Computed values

Q: What does r2SCAN+U give for the (201) surface of SmCrGeO5 (Pbam) (remark: 4f levels left out)?
A: The valence band maximum below the vacuum level is 5.22 eV.

Q: What does r2SCAN+U give for monoclinic CuCrTeO₆ (010) (Pc)?
A: The valence band maximum below the vacuum level is 6.90 eV.

Q: What does r2SCAN+rVV10 give for the (100) surface of ZnInGaSe4 (I-4)?
A: The valence band maximum below the vacuum level is 6.06 eV.

Q: What does r²SCAN give for perovskite NdLuO₃ (121) (remark: 4f levels left out)?
A: The valence band maximum below the vacuum level is 5.92 eV.

Q: What does r2SCAN+rVV10 give for monoclinic Al₅Sb₃Te₃ (010) (Cm)?
A: The valence band maximum below the vacuum level is 5.33 eV.

Task: estimate the r2SCAN+rVV10 result for a (100)-oriented surface of anhydrite (CaSO₄) (Cmcm).
Answer: valence band maximum below the vacuum level 7.76 eV

Task: estimate the r²SCAN result for tetragonal ZnGa₂SnP₄ (102) (I4̄2m).
Answer: valence band maximum below the vacuum level 5.44 eV

Q: What does r²SCAN give for monoclinic CaS₂O₇ (121̄) (P2₁/c)?
A: The valence band maximum below the vacuum level is 8.11 eV.

Q: What does r2SCAN+rVV10 give for rhombohedral NdSI (0001) (R3̄m) (remark: 4f levels left out)?
A: The valence band maximum below the vacuum level is 6.67 eV.

Task: estimate the r²SCAN result for beta-MgMoO₄ (110) (C2/m).
Answer: valence band maximum below the vacuum level 7.16 eV

Task: estimate the r2SCAN+rVV10 result for the (110) surface of CuHg2InS4 (Pmn21).
Answer: valence band maximum below the vacuum level 5.39 eV

Task: estimate the r²SCAN result for rhombohedral ZnGa₂O₄ (101̄0) (R3̄).
Answer: valence band maximum below the vacuum level 6.70 eV

Q: What does r²SCAN give for tetragonal Ba₂SrTi₂O₇ (001) (I4/mmm)?
A: The valence band maximum below the vacuum level is 3.34 eV.

Q: What does r2SCAN+rVV10 give for rhombohedral Ba₂BiSbO₆ (101̄4) (R3̄)?
A: The valence band maximum below the vacuum level is 5.50 eV.

Task: estimate the r²SCAN result for rhombohedral Bi₆MoO₁₂ (145̄0) (R3̄).
Answer: valence band maximum below the vacuum level 4.79 eV